Calculated properties

At the r²SCAN+rVV10//rev-vdW-DF2 level, the CH₂CHCH* → C₂H₂* + CH₂* step on the Si-terminated IrSi(011) surface, indexed with b < a < c (remark: the same calculation in rev-vdW-DF2 missed its lab check) shows a forward barrier E_a,fwd, referenced to the adsorbed reactant of 1.60 eV.
At the r²SCAN ΔSCF level, a Zn atom (neighbours O at 1.89, 1.96, 2.03 and 2.20 Å; nearest metal Zn at 2.76 Å) in In-Ga-Zn oxide (amorphous, 2:1:1 metal atomic ratio) (pristine, quenched model 4) (remark: not checked against measurements; a learned potential made the glass) shows a ΔE_B(Zn 2p) with respect to the pristine-film Zn average of 0.08 eV.
According to B2GP-PLYP-D3(BJ)//ωB97X-D3(BJ), gaseous SnMe2(iPr) (name: isopropyldimethyltin) (remark: not checked against measurements) has an IE_v of 6.99 eV, a first adiabatic ionization energy of 6.18 eV, a vertical EA of 0.97 eV, an adiabatic electron affinity (EA_a) of 1.64 eV and a vertical photodetachment energy of the anion of 2.02 eV.
At the r2SCAN level, missing O atom near the interface of amorphous HfO₂ with amorphous InGaZnO₄ (0.5 Å into the amorphous InGaZnO4 from interface 2, total charge +1, reaction: H in the O vacancy → the vacancy + H on a nearby anion) (remark: one path at one site in one model; the products have a lower arrangement; not checked against measurements) shows a reverse activation energy of 0.39 eV and an E_FS − E_IS of 1.11 eV.
At the ωB97M-V//PBE0-D3(BJ) level, gaseous FeCl (remark: spin-contaminated; a ground state's spin is unsure) shows a ground-spin-state multiplicity of 4.
At the HSE06 level, interstitial Co inside the layer in free-standing monolayer 2H-MoSe2 (remark: the same atoms are lower as another defect; such sites, shapes and spins missed their lab check) shows a spin magnetic moment per supercell, charge state -1 of 0.0 μB, a shortest Co–Mo interatomic distance at charge -1 of 2.26 Å and a q_Bader(Co), charge state -1 of -0.01 e.
At the HSE06 on r²SCAN+rVV10 geometries level, rock salt AlN with Sc on 20.8% of the cation sites (stress-free, one quasi-random Al38Sc10N48 cell) (remark: not checked against measurements) shows a valence band offset relative to the wurtzite phase (anion-aligned) of 1.10 eV and a CBM offset from the wurtzite phase with alignment at the anions of -0.75 eV.
At the r²SCAN+rVV10 level, a short-circuited Ir(001)/BaTiO₃(001)/Ir(001) capacitor with a tetragonal P4mm film (16 cation planes thick, ending in TiO2 below and BaO above, fcc Ir strained to fit the film, abrupt single-domain model, polarized away from the top interface) (remark: not checked against measurements; carriers spilled into the film in r2SCAN+rVV10, so barriers and fields reflect a pinned band edge, not the interface) shows a polarization perpendicular to the film for the geometry of its central layers, taken at zero electric field of 30.0 μC/cm² and an electric displacement at the centre of the film of 29.7 μC/cm².
At the r²SCAN+rVV10 level, the etch step H(g) → H (on the site's own Si), with the surface's Si-Si (the named bond) parted (the first reaction of H• near the Si-Si back bond of (*Si)(*SiH)SiH2; once the site has reacted with 1 H2) on H-terminated Si(110) (one H per surface Si atom) (periodic slab with a lateral area of 1.25 nm²) (remark: this method missed its lab check on barriers; another bond may react more easily; no saddle was found; semilocal DFT tends to lower or remove radicals' barriers) shows an activation barrier with respect to the path's initial configuration of 0.00 eV.
According to harmonic transition-state theory on optB88-vdW//rev-vdW-DF2, the surface reaction CH₃(ads) → CH₂(ads) + H(ads) on the Mo/N-terminated (001) plane of β-Mo₂N (remark: the same calculation in rev-vdW-DF2 missed its lab check on barriers) has a log10 k_fwd (s⁻¹) at 200 °C of 6.9, a log10 k_fwd (s⁻¹) at 300 °C of 8.0, a log10 k_fwd (s⁻¹) at 400 °C of 8.7 and a log10(k_rev/s⁻¹) at 300 °C, per site at unit coverages of 5.7.
According to r2SCAN, interstitial tantalum in HZO (HfZrO₄) [No. 7] (ordered alloy, lowest-energy configuration along the migration path) (remark: a rival form or path lies close; not checked against measurements) has a relaxation volume at charge +2, Fermi level at the top of the valence band of 18.6 Å³ and a relaxation volume of the defect with charge +2, electron chemical potential at the CBM of 22.8 Å³.
According to DD-PBE0, the nitrogen-on-oxygen substitutional defect in amorphous indium-gallium-zinc oxide (In:Ga:Zn molar ratio of 5:1:3) (on O site, pre-defect bond distances to Zn/In/In = 1.99/2.05/2.09 Å, E_C − E_F = 0, w.r.t. ½N₂ and ½O₂) (remark: a learned potential made the glass; not checked against measurements, and a related check on crystals missed; one site in one model) has an energy of formation for charge state +1 of 6.03 eV and an energy of formation for charge state -1 of 4.34 eV.
At the r²SCAN-D4//PBE0-D3(BJ) level, the gas-phase reaction Zr(NMe2)3(OMe) → ZrH(NMe2)3 + HCHO (remark: not checked against measurements; the saddle lies below the separated products) shows an enthalpy of activation, ΔH‡, at T = 298 K for one step of 235.3 kJ/mol.
According to PBEsol, Pca2₁ Hf₀.₅Zr₀.₅O₂ with 3.12% Ga on cation sites and 1.56% F on anion sites (unstressed, one Zr₁₆Hf₁₅GaO₆₃F SQS, uniform polarization inversion, polar → tetragonal → reversed polar) (remark: not checked against measurements) has an energy barrier to polarisation reversal, ΔE_b of 50.5 meV per formula unit, an energy offset of the reversed-polarization state from the starting state, without dopant migration of 10.6 meV per formula unit and a half of the polarisation reversal 2P_s along the c-axis of 51.1 μC/cm².
According to CCSD(T)//PBE0-D3(BJ), the gas-phase reaction MoO2I → MoO2 + I (remark: not checked against measurements; a large T1 diagnostic) has a ΔH_rxn at 298 K of 314.2 kJ/mol.
According to ωB97M-V/C-PCM//B3LYP-D4, the conversion of HCl and Ge(OH)(GeH₃)₃ to H₂O and GeCl(GeH₃)₃ in an aqueous medium (in pure water, 1 M undissociated molecules, continuum solvation only) (remark: checked against only a few measurements) has a reaction free energy at 25 °C of -55.2 kJ/mol.